First-principles data

compound	symmetry	system	functional	remark	me* [m_e]	lab value
Ga₄SSe₃	P6₃mc	under uniaxial strain of +2.4% in the [11̄00] direction, other dimensions fixed	r2SCAN+D3(BJ)	-	0.17	-
Mg₂S₄Sn	I4̄2m	-	PBEsol	-	0.33	-
BiS₃Sc	R3c	biaxial ε∥ = +2%, (0001) plane	r2SCAN	doubtful	0.77	-
wurtz-kesterite CZSiS	-	uniaxial strain ε = -1% along [100]	r2SCAN	-	0.24	-
zinc monosulfide	P6₃mc	-	r2SCAN	-	0.19	ZnS (phase not stated): electron mass 0.28 m_e (300 K)
Li2BaGeO4	I-42m	-	PBEsol+D3(BJ)	-	0.46	-
Li₄P₂Zn	R3̄m	-	PBEsol	-	0.56	-
C9H7N3OSe	P-1	-	HSE06+D3	doubtful	5.15	-
Fe₄SSb₄Se₃	P1	10 GPa	r2SCAN	doubtful	1.75	-
H₆NaRuSc	F4̄3m	-	WC	-	0.77	-
C₅H₉NSe₃S	P1	-	rVV10	-	1.57	-
indium monobromide	Pm3̄m	-	MS0	-	0.19	-
CsScH2P2O8	P21/c	+3% uniaxial strain along [100]	r2SCAN+D3(BJ)	-	5.74	-
CsInCdCl6	P312	-	LDA	-	0.70	-
Ag₃HfNaTe₄	P4̄3m	-	r2SCAN	-	2.61	-
Ca₃N₃Nb	Cmcm	-	PBEsol	-	0.73	-
C₇H₇NO₂S₄	P2₁/c	-	rVV10	-	3.43	-
C₁₀H₈N₂S	P1̄	-	LDA	-	2.70	-
SbAs5S3Se6	Cm	+3% uniaxial strain along [100], other dimensions held	rev-vdW-DF2	doubtful: the gap is so narrow that the bands may be inverted	0.13	-
CsSe₃	P1̄	uniaxial strain ε = +1.6% along [001]	LDA	-	0.96	-
C₆H₆N₂O₂	Pna2₁	-	r2SCAN+D3(BJ)-ATM	-	2.89	-
BeCdPb₂Se₄	P3m1	-	HSE06	-	0.68	-
C₁₆H₁₅	P1̄	-	rVV10	doubtful	1.85	-
Al₂Fe₂Ir₂TiZr	P4̄m2	-	revTPSS	doubtful	0.29	-
AlAs₃Ga₃P	P3m1	-	SCAN+rVV10	-	0.12	-
In₂O₆Sr₃	I4/mmm	biaxial ε∥ = -1.5%, (001) plane	HLE16	-	0.40	-
Na2H16SO12	P-1	-	vdW-DF-C09	-	0.53	-
ScAgZrSe4	Imma	-	HSE06	-	0.32	-
lead(II) metavanadate	P3̄1m	-	r2SCAN	doubtful	2.02	-
CHf₂N₄	P3̄m1	biaxial ε∥ = +1%, (0001) plane	SCAN+rVV10	-	0.94	-
BaHf₂O₆Pb	Pmm2	under +2.25% shear between [001] and [010]	vdW-DF-cx	-	0.92	-
CS2	P42/mnm	-	HSE06+D3	-	1.53	-